Calculated properties

InSn (space group P4/mmm) by DFT-r2SCAN => lowest Γ-point phonon frequency excluding acoustic modes (imaginary reported as negative) -25.82 cm-1
Ca3Ta2O8 (space group R-3m) by MACE-MPA-0 (machine-learned potential) (remark: without LO-TO splitting) => highest Γ-point phonon frequency 869 cm-1
wurtzite gallium(III) nitride, +2% isotropic strain within the (10-10) plane by GFN1-xTB (tight binding) => lowest Γ-point phonon frequency excluding acoustic modes (imaginary reported as negative) 98.28 cm-1
MgCuP (space group P4/nmm) by OFR2 (remark: doubtful: the gap is so narrow that the bands may be inverted) => me* 0.48 m₀
Mg2Zn5S7 (space group R3m) by DFT-r2SCAN => a-axis length 3.858 Å, unit-cell parameter c 66.56 Å, crystal density 3.483 g/cm3, average nearest-neighbor distance 2.352 Å
Sr2IrH5 (space group I4mm) by N12-SX (remark: without LO-TO splitting) => highest Γ-point phonon frequency 2025 cm-1
MoRu2Zn (space group Fm-3m), at 10 gigapascals by r2SCAN-L => electronic density of states near the Fermi level (within about 0.2 eV) 0.231 states/eV per atom, mean Fermi speed 4.767 10⁵ m/s
Pt2NiCuAl2 (space group R3m), +4.5% [1-100]/[11-20] shear strain by DFT-r2SCAN => average nearest-neighbor distance 2.470 Å, minimum first-shell coordination distance d_min of Al 2.452 Å, longest Al–X distance (X = first-shell neighbor) 2.545 Å
Li2MgBr4 (space group Cmmm), +2.25% [100]/[001] shear strain by DFT-HSE06 => computed direct band gap 5.818 eV, E(ε) − E(0) 0.329 meV per atom, σ_shear 0.197 GPa
cubic titanium monocarbide, under uniaxial strain of -1.5% in the [001] direction by MEAM (force field) => lowest Γ-point phonon frequency excluding acoustic modes (imaginary reported as negative) 676.6 cm-1
Ta5Fe (space group P4/mmm), -1.2% biaxial strain in the (100) plane by HSEsol => volume 16.5 Å^3/atom
AgAlCOCl4 (space group P-1) by rVV10 (remark: doubtful) => me* 2.34 m₀
stannite Cu2HgSiTe4 (space group I-42m) by DFT-r2SCAN => computed energy gap 0.29 eV
ScInY2N4 (space group C2/m) by DFT-r2SCAN => ΔEf -1.48 eV atom⁻¹
Hf2Mo (space group I4/mmm), at the lattice parameters of Nb2Mo by optB88-vdW => electronic density of states near the Fermi level (within about 0.2 eV) 1.352 states/eV per atom, mean Fermi speed 3.626 10⁵ m/s
Sc6YGaO12 (space group R-3) by DFT-r2SCAN => computed direct band gap 4.980 eV
BaCu2VS4 (space group I222) by DFT-r2SCAN => electronic density of states near the Fermi level (within about 0.4 eV) 0.224 states/eV per atom, spin polarization ratio near the Fermi energy 86.41 %, maximum zone-centre phonon frequency ω_max of the modelled cell 427.3 cm-1, maximum spin magnetic moment on a single atom 1.011 μ_B
ZrMo (space group P4/nmm) by DFT-PBEsol => electronic density of states near the Fermi level (within about 0.2 eV) 0.989 states/eV per atom, intraband plasma frequency ωp (isotropic average) 5.488 eV, Drude plasma frequency for light polarized in the basal plane 5.885 eV, unscreened plasma frequency along c 4.595 eV, ⟨ρλ⟩ (orientational average) 8.487 10⁻¹⁶ Ω m², product of resistivity and electron mean free path in the ab plane 7.281 10⁻¹⁶ Ω m²
Sn5Ge4Si3 (space group Cm) by DFT-r2SCAN => a-axis length 15.76 Å, lattice parameter b 4.209 Å, unit-cell parameter c 10.13 Å, crystal density 4.978 g/cm3, average nearest-neighbor distance 2.533 Å, β angle of the conventional unit cell 106.0 deg
Sc3Sb2Se (space group P-3m1), at the lattice parameters of Y3Sb2Se by DFT-PBEsol => computed energy gap 0.00 eV
SrCu2Te2 (space group P-3m1) by AM05 => computed direct band gap 0.819 eV
BeCdSeTe (space group Pmm2), under uniaxial strain of +1.5% in the [001] direction by DFT-PBEsol => volume 24.9 Å^3/atom
trigonal silver fulminate (AgNCO), at 8 gigapascals by DFT-PBEsol (remark: without LO-TO splitting) => highest Γ-point phonon frequency 2193 cm-1
Sc2In2Y3N7 (space group R3m) by optPBE-vdW => reciprocal of the direction-averaged inverse hole effective mass 0.610 m₀
Rb2AsOF5 (space group I4mm), -1% isotropic strain within the (110) plane by HSE06+BSE => exciton binding energy (lowest direct state) 2.905 eV
Hf2CoN (space group Cmcm), under uniaxial strain of -1.6% in the [010] direction by PET-MAD-S 1.6 (machine-learned potential) (remark: without LO-TO splitting) => highest Γ-point phonon frequency 507 cm-1
Mg5S3Se2 (space group Cm) by vdW-DF2 (remark: doubtful) => reciprocal of the direction-averaged inverse hole effective mass 1.022 m₀
NbMo4Si (space group Amm2), under uniaxial strain of +2% in the [001] direction by HISS => electronic density of states near the Fermi level (within about 0.2 eV) 0.573 states/eV per atom, E(ε) − E(0) 5.671 meV per atom, axial stress under uniaxial loading (tensile positive) 6.051 GPa
Al3BN3Sb (space group P3m1) by DFT-HSE06 => computed energy gap 0.00 eV
Pb4CGe3 (space group P-4m2), +1.5% isotropic strain within the (001) plane by DFT-r2SCAN => lowest Γ-point phonon frequency excluding acoustic modes (imaginary reported as negative) 28.67 cm-1
Ga2AlN3 (space group P3m1), +1.5% uniaxial strain along [0001] by DFT-r2SCAN (remark: without LO-TO splitting) => highest Γ-point phonon frequency 750 cm-1
V2WMoSi4 (space group Pmm2) by AM05 => electronic density of states near the Fermi level (within about 0.2 eV) 0.696 states/eV per atom